r2SCAN+rVV10 run on hexagonal C(0001) on top of trigonal SnS2(0001) (remark: this method failed a lab check: work of separation) finished: work of separation per unit area = 0.328 J m⁻²
r2SCAN+rVV10 with HSE06 band edges run on PbI2 on PtSTe finished: conduction band step from PtSTe to PbI2 = -0.511 eV
r2SCAN+rVV10 run on orthorhombic YGe(111) on top of cubic Si(110) (remark: this method failed a lab check: work of separation) finished: work of separation per unit area = 2.24 J m⁻²
r2SCAN+rVV10 with HSE06 band edges run on tetragonal PrOI(001) covered by hexagonal BN(0001) (remark: 4f levels left out) finished: valence band step from PrOI to BN = -0.208 eV, conduction band step from PrOI to BN = 0.989 eV
r2SCAN+rVV10 run on antiperovskite K3AuO(110) on top of cubic SrF2(110) finished: work of separation per unit area = 0.828 J m⁻², minimum atom–atom distance between film and substrate = 2.41 Å, interfacial dipole = -2.04 eV
r2SCAN+rVV10 with HSE06 band edges run on Fm-3m CaTe(100) on P2/c InTaO4(010) finished: valence band step from InTaO4 to CaTe = 3.43 eV, conduction band step from InTaO4 to CaTe = 0.0923 eV
r2SCAN+rVV10 with HSE06 band edges run on cubic ZrO2(111) covered by xenotime TbPO4(100) (remark: 4f levels left out) finished: valence band step from ZrO2 to TbPO4 = -0.428 eV, conduction band step from ZrO2 to TbPO4 = 2.49 eV
r2SCAN+rVV10 with HSE06 band edges run on cubic CdS(110) covered by cubic La2O3(110) finished: valence band step from CdS to La2O3 = -0.929 eV, conduction band step from CdS to La2O3 = 1.87 eV